{"compound": "Y4Ga2N", "system": "(001) film, about 15 Å thick (on the ordered crystal's own axes)", "method": "GGA-PBEsol", "cell length a [Å]": 4.613, "⟨dNN⟩ [Å]": 2.547, "height difference Δz between the highest and lowest atoms [Å]": 12.16}
{"compound": "Ru3RhAl4", "space_group": "P4/mmm", "system": "Al-site Sn (next to 4 Rh and 4 Ru), on 1 of 16 sublattice sites", "method": "r2SCAN+SOC", "remark": "doubtful", "near-Fermi-level density of states (DOS, window half-width ≈ 0.4 eV) [states/eV per atom]": 0.521}
{"compound": "Nb2WRuO8(010) surface", "space_group": "Cmmm", "system": "3.4 Å thick layer", "method": "vdW-DF3-opt2", "remark": "doubtful: a missing or small moment may come from starting with too little spin, or none", "work function φ [eV]": 6.63}
{"compound": "HfPt2NiSi4", "space_group": "Pm", "system": "Al substituting for Si (next to 2 Ni), 1 in 16", "method": "optB88-vdW", "near-Fermi-level density of states (DOS, window half-width ≈ 0.4 eV) [states/eV per atom]": 0.367}
{"compound": "Ca2TiRh4As3", "space_group": "P-4m2", "system": "neutral Ca interstitial, 30-atom cell", "method": "GGA-PBEsol", "near-Fermi-level density of states (DOS, window half-width ≈ 0.4 eV) [states/eV per atom]": 0.554}
{"compound": "VRh3Ga2", "space_group": "P4/mmm", "system": "Ga-site In, on 1 of 8 sublattice sites", "method": "HSE06", "substitutional energy [eV]": 1.12}
{"compound": "Ga3Al3P5As", "space_group": "P2", "system": "Al-site Zn (next to 1 As and 3 P), on 1 of 6 sublattice sites", "method": "GGA-PBEsol", "substitutional energy [eV]": 1.29}
{"compound": "SrMgZn2Si2", "space_group": "C2/m", "method": "HSE06", "near-Fermi-level density of states (DOS, window half-width ≈ 0.4 eV) [states/eV per atom]": 0.111}
{"compound": "MgY2Se3", "system": "film with its surfaces parallel to the (001) planes, about 9 Å thick, orientation given in the ordered crystal's axes, with scandium in place of the outermost yttrium", "method": "PBEsol+SOC", "work function φ [eV]": 2.53}
{"compound": "beta-Gd2Mo3O12", "space_group": "P-42_1m", "system": "Mo-site Ta (site 1 of 2), on 1 of 6 sublattice sites", "method": "SCAN+rVV10", "remark": "doubtful: it includes the strain energy of another functional's geometry", "substitutional energy [eV]": 0.41}
{"compound": "Pd3Cu3Sn2", "space_group": "Pmm2", "system": "neutral Pd-site vacancy (site 2 of 2), supercell size: 32 atoms", "method": "HSE12s", "near-Fermi-level density of states (DOS, window half-width ≈ 0.4 eV) [states/eV per atom]": 0.277}
{"compound": "Mn3Fe3Pt2Ni4", "space_group": "P2/m", "system": "neutral Pt-on-Mn antisite (next to 4 Mn, 6 Ni and 2 Pt), supercell size: 36 atoms", "method": "GGA-PBEsol", "average nearest-neighbor outward relaxation at the defect site [Å]": 0.026, "largest atomic shift in the host crystal [Å]": 0.068}
{"compound": "hexagonal ZrO", "system": "Zr-site Co (3-fold site), on 1 of 18 sublattice sites", "method": "HSE06", "near-Fermi-level density of states (DOS, window half-width ≈ 0.4 eV) [states/eV per atom]": 0.172}
{"compound": "In3Au2Sb5", "space_group": "C2/m", "method": "PBEsol+D3(BJ)", "near-Fermi-level density of states (DOS, window half-width ≈ 0.4 eV) [states/eV per atom]": 0.529}
{"compound": "LiEuO2", "space_group": "Pnma", "system": "(100) surface, 16.9 Å film", "method": "r²SCAN", "CBM depth below vacuum [eV]": 4.41}
{"compound": "Ti4Cr2C3N3", "space_group": "P3m1", "system": "C-site Cl (site 3 of 3), on 1 of 12 sublattice sites", "method": "GGA-PBEsol", "near-Fermi-level density of states (DOS, window half-width ≈ 0.4 eV) [states/eV per atom]": 0.409, "DOS spin polarization near EF [%]": 9.63, "net spin magnetic moment per cell [Bohr magnetons]": 12.38, "largest atomic spin magnetic moment [Bohr magnetons]": 2.041}